First-principles data

IrScTi(10-10) slab in P-62m, 3.8-Å-thick slab | PBEsol | density of states within about 0.2 eV of the Fermi energy 1.178 states/eV per atom
AlCa<sub>2</sub>LaN in P4/mmm, neutral La antisite on the Ca site, 30 atoms per supercell, pure elements as reference | r2SCAN | formation enthalpy -0.75 eV